compound; space group; method; result
tau-phase B6Co21U2; -; r²SCAN; "U 6d orbital occupancy per atom 3.8; occupied U 6d band center relative to the Fermi level -3.83 eV; U 5f orbital occupancy per atom 2.9; occupied U 5f band center relative to the Fermi level -1.97 eV; Co 3d orbital occupancy per atom 7.8; occupied Co 3d band center relative to the Fermi level -2.59 eV"
CdMg2Se3; Cc, No. 9; r2SCAN+rVV10; "Cd 4d orbital occupancy per atom 10; mean energy of the filled cadmium 4d states measured from the valence band edge -7.37 eV; Se 4p orbital occupancy per atom 5.3; mean energy of the filled selenium 4p states measured from the valence band edge -1.55 eV"
La3Sb2Te; Immm, No. 71; r2SCAN+rVV10; enthalpy of formation -1.67 eV atom⁻¹
Tb2CuB8O16; P21/c; r2SCAN+U; "minimum B–O interatomic distance 1.34 Å; minimum Cu–O interatomic distance 1.95 Å; minimum Tb–O interatomic distance 2.29 Å"